Computed values

Compound; Symmetry; System; Functional; Remark; Result
methyl-functionalized amorphous SiO₂ (model of SiOCH) with 2.8 Si-CH₃/nm² and 1.4 OH/nm²; -; reaction O-H* + Ru(EtCp)(dmpd) → O-Ru(dmpd)* + EtCpH (Ru(EtCp)(dmpd) = (2,4-dimethylpentadienyl)(ethylcyclopentadienyl)ruthenium), in-plane cell area 1.45 nm²; ωB97M-V//r²SCAN+rVV10; "r2SCAN+rVV10 missed its lab check on barriers; one patch of a glass that a learned potential made; the slab may have a lower form"; "energy barrier with respect to the adsorbed state 2.17 eV; transition-state level, with the zero of energy at the separated reactants 1.08 eV"
an O vacancy with added H near the interface of amorphous HfO2 on amorphous InGa3Zn2O8; -; 2.0 Å into the amorphous HfO2 from interface 1; r2SCAN meta-GGA; "one site in one model; includes a wider rearrangement of the stack; a lower structure may be missing; the passivant doesn't stay bonded at the defect; not checked against measurements"; "E_bind (> 0 if bound) relative to interstitial H 3.8 Å into amorphous HfO₂, EF at VBM (a-InGa₃Zn₂O₈) 0.54 eV; EB, positive when bound, relative to interstitial H 3.8 Å deep in amorphous HfO₂, EF = E_CBM of amorphous InGa₃Zn₂O₈ 0.54 eV"
F(ads) on Mo(110) predosed with C to 11.6 atoms per nm²; -; slab cell with a surface area of 1.12 nm²; r²SCAN+rVV10//rev-vdW-DF2; "the same calculation in rev-vdW-DF2 missed its lab check on clean surfaces; the surface itself rearranges; the layer rearranges into a lower form than its reference; the search may have missed a lower arrangement of the layer; may include a further rebuilding of the surface"; "adsorption energy ΔE_ads (exothermic negative) -5.50 eV; change in adsorption energy relative to the clean surface (positive = weaker binding) -0.35 eV"
clean m-HfO₂(-111); -; "surface Hf atom (bonded to 6 O, and to N of the adsorbate; 1.2 Å below the adsorbate-free surface's top heavy atom) beside reacted SiH2(NHtBu)2 (split into C4H12NSi (on Hf and O) and C4H10N (on Hf)), θ = 0.76 nm⁻²"; r²SCAN+rVV10; other products may be lower; "min. Hf-O bond distance 2.09 Å; maximum bond distance r_max(Hf–O) 2.38 Å; surface–adsorbate Hf–N bond length 2.09 Å"
elementary step SiBrCH₃* + * → CH₃* + SiBr* on tetragonal MoSi₂(112) with Si termination; -; -; rev-vdW-DF2; "this method missed its lab check; the surface itself rearranges"; activation energy (Ea) relative to the adsorbed reactant state 1.18 eV
the reaction CHC(O)CHCC(C)CC* + O* → CCC(C)CCHC(C)O* + OH* on Ru(10-11); -; -; optB88-vdW//rev-vdW-DF2; the same calculation in rev-vdW-DF2 missed its lab check; activation barrier from reactants adsorbed at infinite separation 1.72 eV
ClF₃ on the Si(100)-(2×1):F surface, one F on every dimer atom; -; coverage 0.85 per nm², reacted: split into Cl (on Si) and 3 × F (on Si), 3 Cl-F bonds opened; HSE06-D3//r²SCAN+rVV10; "not checked against measurements; other products may be lower"; adsorption energy of the reacted state relative to the gas-phase molecule (negative if exothermic) -11.34 eV
amorphous InGaZnO₄; -; "Ga atom (bonded to 4 O; 2.81 Å from the defect) at an O vacancy holding one H (charge -1; as H on metal; the missing O was bonded to 2 In and 1 Zn; nearest metals In at 2.0 Å, In at 2.1 Å, Zn at 2.4 Å, Ga at 2.8 Å and Ga at 2.9 Å)"; r2SCAN meta-GGA; "not checked against measurements; a learned potential made the glass; metals trap two of the electrons, and in HSE06 such forms are almost never as stable as charge +1; without the cell's charged background, about 0.2 eV higher per unit of positive charge; with the core hole its sign may differ"; "initial-state Ga 1s core-level binding energy shift relative to the Ga average in the defect-free film 0.19 eV; initial-state chemical shift of the Ga 1s XPS binding energy from the same atom's defect-free value -0.38 eV"
monoclinic Al:HfO₂ (space group P21/c) with 6.25% Al on the cation sublattice, 1.56% compensating vacancies on the O sublattice and sequential dopant filling of adjacent cation layers perpendicular to the polar phase's c axis; -; Hf₃₀Al₂O₆₃ supercell, zero stress; r²SCAN+rVV10; not checked against measurements; mean optical dielectric constant 4.47
the reaction CHCHCH* → C2H2* + CH* on Cu(111); -; -; optB88-vdW//rev-vdW-DF2; the same calculation in rev-vdW-DF2 missed its lab check; activation energy (Ea) relative to the adsorbed reactant state 1.64 eV
Ti(CH₃)Cl* dissociation to Ti(CH₃)* + Cl* on the (110) face of the γ phase of TiAl, Al-terminated; -; -; harmonic transition-state theory on RPBE//rev-vdW-DF2; may include the slab's own magnetism; "decadic logarithm of the forward rate coefficient in s⁻¹ at 200 °C 2.8; decadic logarithm of the forward rate coefficient in s⁻¹ at 300 °C 4.5; decadic logarithm of the forward rate coefficient in s⁻¹ at 400 °C 5.7; common logarithm of the rate constant of the back reaction in s⁻¹ per site, at 300 °C and unit coverages 12.6"
amorphous Al₂O₃ film surface with an areal OH density of 7.2/nm²; -; "reaction O-H* + Mo(NMe2)4 → O-Mo(NMe2)3* + HNMe2 (Mo(NMe2)4 = tetrakis(dimethylamido)molybdenum) at a full inhibitor layer of aniline (bound by aniline + OH* → C6H6N* + H2O; 4.5 per nm²), in-plane cell area 1.11 nm²"; rev-vdW-DF2//r²SCAN+rVV10; "not checked against measurements; from a constrained structure, not a true saddle; its electronic state is in doubt; one patch of a glass that a learned potential made; other bonds change too; the slab has a lower form"; "transition-state level, with the zero of energy at the separated reactants 10.84 eV; energy barrier with respect to the adsorbed state 11.42 eV; shift of the transition-state energy by the inhibitor, inhibited less uninhibited surface, each at its best site 11.74 eV"
amorphous Si₃N₄ with F and NH surface densities of 4.3 and 4.3 nm⁻², respectively; -; reaction N-H* + Ru(tmm)(CO)3 → N-Ru(CO)3(tmm·H)* (Ru(tmm)(CO)3 = tricarbonyl(trimethylenemethane)ruthenium), in-plane cell area 1.16 nm²; r²SCAN+rVV10; "its edge-sharing tetrahedra may be unusually reactive; one patch of a glass that a learned potential made; the slab has a lower form"; "bond distance of the new H-C bond in the final state 1.09 Å; bond distance of the new Ru-N bond in the final state 2.15 Å"
bixbyite In2O3; Ia-3; Co on In's site, charge 0, spin 2, on the In site with 6 O at a mean 2.18 Å, about S6 symmetry, nucleus: Co with 6 O at 2.06 to 2.08 Å, part of the defect and with the most spin; HSE06 hybrid DFT; -; "integrated spin magnetization in the atom's Voronoi volume 3.234 electrons; l = 1 component of the spin population in the atom's PAW sphere 0.002 electrons; atomic d spin population ρd (PAW sphere) 3.204 electrons"
an adatom of S on the S face on free-standing monolayer WSSe (Janus 2H); -; -; r²SCAN+rVV10; not checked against measurements; formation energy in the 0 charge state from α-S 1.19 eV
LiMgPdSb; F-43m; -; DFT (PBEsol); the lattice has imaginary phonons at 295 K in one or more functionals; lattice constant a 6.471 Å
loss of one H from SiHOC(CH₃)(CHC(CH₃)(O))* to form SiOC(CH₃)(CHC(CH₃)(O))* and H* on cobalt (0001); -; -; optB88-vdW//rev-vdW-DF2; not checked against measurements; reaction energy with each species adsorbed separately -0.03 eV
Si₀.₅Ge₀.₅(100)-(2×1) with its dimer atoms each bearing one H; -; etch step (*Ge)(*GeH)(*Si)SiH + H2O(g) + H2O(g) → (*Ge)(*GeH)(*Si)Si(OH) + H2(g) + H2O(g) (H2O replacing H, with a second H2O as the proton's relay), Si site with initial d(Si–H) = 1.49 Å, d(Si–Si) = 2.36 Å, d(Si–Ge) = 2.40, 2.45 Å, 1.22 nm² supercell; transition-state theory on rev-vdW-DF2//r²SCAN+rVV10; "r2SCAN+rVV10 missed its lab check on barriers; one random arrangement of the alloy"; "lg(k/s⁻¹) at 25 °C, reactant already adsorbed -5.1; lg(k/s⁻¹) at 250 °C, reactant already adsorbed 1.4; lg(k/s⁻¹) at 600 °C, reactant already adsorbed 4.6"
gaseous HfCl3(NMe2); -; name: trichloro(dimethylamido)hafnium; ωB97M-V//ωB97X-D3(BJ); -; "N 2p character of the orbital vacated on vertical ionization 63 %; H 1s character of the orbital vacated on vertical ionization 16 %; Hf 5d character of the orbital vacated on vertical ionization 8 %; Cl 3p character of the orbital vacated on vertical ionization 6 %; C 2p character of the orbital vacated on vertical ionization 4 %; r_rms (ionized orbital, vertical ionization) 1.7 Å"
interstitial C at the (111) twin boundary in MnP-type NiSi; -; 0.88 solute atoms per nm²; LAK + Landauer transport; "the same calculation in r2SCAN missed its lab check on pure metals' clean boundaries; may not be converged"; "solute-induced increase in specific grain boundary resistance -0.090 fΩ m²; specific resistance (resistance × area) 1.53 fΩ m²; average electron reflection coefficient 48.2 %; Landauer conductance per unit area 0.3143 ×10¹⁵ S/m²"
aqueous cleavage of the Hf-O bond of Hf(OH)3-OZr(OH)3 (a cluster model of doped or mixed HfO2) by water; -; extra explicit H2O: 3, medium: pure water, reaction: hydrolysis; ωB97M-V/SMD//B3LYP-D4; "this method missed its lab check; the metal has fewer neighbors than in many solids, so may react far more easily than its film; the metal may hold too few waters; ωB97M-V's barriers on metals are below measured ones; forms with a further bridge, which can be much lower, were left out"; "largest free energy barrier at 25 °C measured from the reactants or any preceding minimum 59.7 kJ/mol; log10 of the Eyring rate constant per bond (s⁻¹) in pure water at 25 °C 2.3"
aqueous [ZnCl(H2O)5]⁺; -; octahedral, singlet; ωB97M-V/SMD//B3LYP-D4 with no outer waters; -; "HOMO energy -10.096 eV; E_LUMO (possibly a diffuse state) 0.462 eV; continuum-model energy of solvation -347.7 kJ/mol; total dipole moment (COM origin) 10.51 D"
reaction Ni(EtCp)* + O* → Ni(cyclo[C(CHCH3)CHCHCHCH])* + OH* on Ni(111); -; -; rev-vdW-DF2; this method puts whole depositions too far uphill; reaction energy with each species adsorbed separately 0.15 eV
SiHI3 adsorbed on Ru/Si-terminated CsCl-type RuSi(110); -; -; optB88-vdW//rev-vdW-DF2; the same calculation in rev-vdW-DF2 missed its lab check; "adsorption energy ΔE_ads (exothermic negative) -1.14 eV; formation energy referenced to gas-phase HI, SiH₄ and H₂ -3.21 eV"
an O vacancy holding one H in amorphous In-Ga oxide (In:Ga = 3:1); -; Fermi level at the conduction band minimum, against ½O2 and ½H2; HSE06 hybrid DFT; "a learned potential made the glass; not checked against measurements; some of its traps are shallow in r2SCAN, and may ionise in a larger cell"; standard deviation of the formation energy over sites, charge state -1 0.53 eV
amorphous SiO₂ network averaging 1/6 OH group per Si atom (model stoichiometry Si₃₆O₇₅H₆); -; reaction Si-OH + HF → Si-F + H2O of one molecule with one Si-OH bond, at one 1.62 Å bond picked for a low transition state, with the attacked Si bonded to 4 O, and the leaving O to 1 H and 1 Si at an angle of 118° to the bond, with the molecule beside it, before it reacts; r²SCAN+rVV10; the glass is a bond-switching model; "Si–O distance for the scissile bond (attacked to departing atom) 1.65 Å; d(Si–F) between the attacked atom and the F from the molecule 3.51 Å; separation of the migrating hydrogen from the molecule-derived fluorine 0.98 Å; distance between the leaving-group oxygen and the transferring hydrogen 1.51 Å"
5-coordinated surface site of ScF₃ (100); -; reaction Sc* + 3 F* + 2 H(Me2amd)(g) → Sc vacancy + ScF(Me2amd)2(g) + 2 HF(g) (Me2amd = N,N'-dimethylacetamidinate) at a top Sc atom (originally bonded to 5 F), 1.62 nm² slab cell; HSE06-D3(BJ)//r²SCAN+rVV10; "r2SCAN+rVV10 missed its lab check on which materials etch; the vacancy's form may be peculiar to r2SCAN+rVV10"; overall energy of reaction per atom etched 6.10 eV
single-atom Br adsorbate on the mixed N+Ti termination of TiN(100); -; -; rev-vdW-DF2; this method missed its lab check; "adsorption energy ΔE_ads (exothermic negative) -3.48 eV; formation energy relative to HBr(g) and H₂(g) -1.80 eV"
intermediate in the aqueous cleavage of the Si-H bond of Si(SiH3)F2-H (a cluster model of silicon) by water; -; "3 further explicit waters, in pure water, associative path; at this point: adduct"; ωB97M-V/SMD//B3LYP-D4; -; "Wiberg bond order between the central Si and the leaving H 0.86; net atomic charge of the silicon centre from intrinsic atomic orbitals 1.32 e; IAO atomic charge on the departing H atom -0.22 e; Wiberg bond index of the newly formed Si–O bond 0.64"
C; Fd-3m; Mn migration by the interstitial mechanism, path: the lowest for long-range travel, charge 0; HSE06 hybrid DFT; "a change of spin could lower the barrier; the same calculation in r2SCAN missed its lab check"; "activation volume for migration (positive when the barrier increases with pressure) 1.6 Å³; biaxial strain sensitivity of the activation energy for migration, (001) plane, tension positive -84 meV/%; lower limit over orientations of the slope of hopping barrier versus tensile strain, uniaxial loading along [110] -212 meV/%; maximum strain derivative of the migration barrier over orientations, uniaxial stress along [110] (tensile strain positive) 128 meV/%"
silicon-rich hydrogenated amorphous silicon nitride (SiN:H) with 13% H (modelled as Si52N56H16); -; reaction Si-H + HF → Si-F + H2 of one molecule with one Si-H bond, at one 1.49 Å bond picked for a low transition state, with the attacked Si bonded to 1 H, 2 N and 1 Si, and the leaving H to 1 Si; r²SCAN+rVV10; "not checked against measurements; the glass is a bond-switching model"; energy of the pre-reaction complex relative to the gas-phase molecule and the bare glass -0.62 eV
amorphous In-Zn oxide (In:Zn = 5:1); -; 60 In atoms, defect-free, quenched sample 2; r2SCAN meta-GGA; "such values missed their lab check, which had only other elements; a learned potential made the glass"; "mean absolute ¹¹⁵In NQCC (C_Q) over all In nuclei 199 MHz; site-averaged magnitude of the ¹¹⁵In NMR quadrupolar coupling C_Q (31 sites with 5 O in the first coordination shell) 208 MHz; site-averaged magnitude of the ¹¹⁵In NMR quadrupolar coupling C_Q (28 sites with 6 O in the first coordination shell) 192 MHz"